{"formula": "P2S7Zr(111) surface", "sg": "Fddd", "case": "top layer 2 S, then S, P and 2 S, from the bulk band edges", "xc": "HSE06 hybrid DFT", "E_vac − E_VBM [eV]": 6.76}
{"formula": "Al2Ba3N4(100) surface", "sg": "Pnna", "case": "top layer 2 Ba, then 2 N and 2 N, from the bulk band edges", "xc": "r2SCAN meta-GGA", "remark": "The ionisation energy lies outside the usual range, so it may be wrong", "E_vac − E_VBM [eV]": 1.22}
{"formula": "Br9K3Mo2(10-10) surface", "sg": "P6_3/m", "case": "top layer half a layer of KBr, then Br, from the bulk band edges", "xc": "r2SCAN+U+rVV10", "E_vac − E_VBM [eV]": 6.16}
{"formula": "Ba2CaTe3", "sg": "P-3m1", "case": "(10-10) surface, ending in Te (out of BaTe) over Ba (out of BaTe) and CaTe, from the bulk band edges", "xc": "HSE06 hybrid DFT", "E_vac − E_VBM [eV]": 6.08}